Simulation summary

## SiOCH, modeled as methylated amorphous SiO2 with 2.8 Si-CH3 and 1.4 OH per nm², tricarbonyl(trimethylenemethane)ruthenium adsorbed on a full inhibitor layer of octylphosphonic acid (bound by OctPO3H2 + OH* → PC8H18O3* + H2O; 0.7 per nm²), 1.45 nm² cell
HSE06-D3(BJ)//r2SCAN+rVV10 results
remark: not checked against measurements; one patch of a glass that a learned potential made; the slab may have a lower form
adsorption energy for molecular (undissociated) adsorption, negative if favorable: -0.72 eV

## amorphous Si3N4 with surface densities of 4.3 NH2 and 4.3 NH per nm², Mo(CO)6 adsorbed on a full inhibitor layer of methanesulfonic acid (bound by MeSO3H + NH2* → CH3SO3* + NH3; 3.4 per nm²), 1.16 nm² cell
optB88-vdW//r2SCAN+rVV10 results
remark: not checked against measurements; one patch of a glass that a learned potential made; the slab has a lower form
adsorption energy for molecular (undissociated) adsorption, negative if favorable: -0.79 eV